DFT results

According to PET-MAD-S 1.6 (machine-learned potential), Cu3CS4 [I-42m] (-1% axial strain in the [001] direction) has a strain energy per atom of 0.371 meV/atom and a uniaxial stress σ (positive in tension) of -0.771 GPa.

At the DFT (PBEsol) level, Cs2SnGeI6 [R3m] (-1% axial strain in the [11-20] direction) shows a strain energy per atom of 0.293 meV/atom and a uniaxial stress σ (positive in tension) of -0.210 GPa.

At the GFN1-xTB (tight binding) level, Ag7Al [Fmmm] (+1.5% shear strain between [010] and [100]) shows a strain energy per atom of 0.447 meV/atom and a stress in shear of 0.491 GPa.

At the r2SCAN meta-GGA level, zirconium silicon sulfide [P4/nmm] (biaxially strained by -3% in the (110) plane, cell otherwise fixed) shows a strain energy per atom of 36.17 meV/atom and a mean in-plane stress (negative in compression) of -12.24 GPa.

According to SCAN+rVV10, Sb4Te3 [R-3m] (+2.4% axial strain along [0001] at fixed cross-section) has a strain energy per atom of 1.991 meV/atom and a uniaxial stress σ (positive in tension) of 0.773 GPa.

At the vdW-DF-C09 level, ZrSnSe2S2 [P-4] ((110) biaxial strain, ε = +2.4%) shows a strain energy per atom of 4.359 meV/atom and a mean in-plane stress (negative in compression) of 1.060 GPa.

At the r2SCAN meta-GGA level, InGaWO6 [P-31c] (-1.5% axial strain along [0001] at fixed cross-section) shows a strain energy per atom of 2.111 meV/atom and a uniaxial stress σ (positive in tension) of -3.467 GPa.

At the MACE-MPA-0 (machine-learned potential) level, FeCo9Pt2 [P3m1] (biaxially strained by +3% in the (11-20) plane, cell otherwise fixed) shows a strain energy per atom of 29.05 meV/atom and a mean in-plane stress (negative in compression) of 11.99 GPa.

According to PET-OMat-S (machine-learned potential), Ca3Cu2O4Cl2 [I4/mmm] ((100) biaxial strain, ε = -2%) has a strain energy per atom of 4.338 meV/atom and a mean in-plane stress (negative in compression) of -2.451 GPa.

At the DFT (PBEsol) level, Ta2V3W [R-3m] (biaxially strained by +2% in the (11-20) plane, cell otherwise fixed) shows a strain energy per atom of 18.61 meV/atom and a mean in-plane stress (negative in compression) of 9.573 GPa.

At the GAM level, Zr5TaGe4 [P4/m] ((001) biaxial strain, ε = -2%) shows a strain energy per atom of 14.37 meV/atom and a mean in-plane stress (negative in compression) of -5.814 GPa.

At the DFT (PBEsol) level, spinel magnesium scandium sulfide (+3% axial strain along [001] at fixed cross-section) shows a strain energy per atom of 5.395 meV/atom and a uniaxial stress σ (positive in tension) of 2.858 GPa.

At the r2SCAN+D3(BJ) level, C14H12O8S4 [P-1] (+3.6% axial strain in the [100] direction) shows a strain energy per atom of 0.520 meV/atom and a uniaxial stress σ (positive in tension) of 0.431 GPa.

At the PET-OMat-S (machine-learned potential) level, AgHg2GaTe4 [I-42m] ((001) biaxial strain, ε = -0.75%) shows a strain energy per atom of 0.442 meV/atom and a mean in-plane stress (negative in compression) of -0.287 GPa.

At the SevenNet-l3i5 (machine-learned potential) level, NiCo6Ge [P-6m2] ((0001) biaxial strain, ε = +1.5%) shows a strain energy per atom of 5.397 meV/atom and a mean in-plane stress (negative in compression) of 5.047 GPa.

At the r2SCAN+rVV10 level, Cr2S3Se [P3m1] (-0.5% biaxial strain in the (0001) plane) shows a strain energy per atom of 0.693 meV/atom and a mean in-plane stress (negative in compression) of -1.258 GPa.